According to rev-vdW-DF2, a nanosheet of ordered Sn0.25Ge0.75Se [P2_1/m] (layer count 2) has a hole effective mass mh* harmonically averaged over directions of 0.263 m₀. At the DFT (LDA) level, NiHgAl4 (11-20) [R-3m] (4.1 Å thick layer) shows a DOS within ~0.2 eV of EF of 0.500 states/eV per atom. According to PET-OMat-S (machine-learned potential), WRu (11-20) [R-3m] (4.1 Å thick layer) has a surface energy of 2.59 J/m². According to optB88-vdW, a nanosheet of BiBr3 has a conduction band minimum below the vacuum level of 4.47 eV. At the DFT-PBEsol level, neutral interstitial N in ordered In0.5Al0.25Ga0.25N [Pm] (relative to the pure elements, supercell of 32 atoms) (remark: doubtful: it includes the strain energy of another functional's geometry) shows a ΔEf of 2.89 eV. According to DFT-PBEsol, the (100) surface plane of rammelsbergite (NiAs2) (9.5 Å thick layer) has a surface energy of 1.45 J/m². According to HSE06@PBE, ordered Sn0.25Ge0.5Si0.25O2 [Imm2] has a calculated energy gap of 3.63 eV. At the r²SCAN+rVV10 level, Hf2Zr2N3 (11-20) [R3m] (8.0 Å thick layer) shows a DOS within ~0.2 eV of EF of 0.458 states/eV per atom.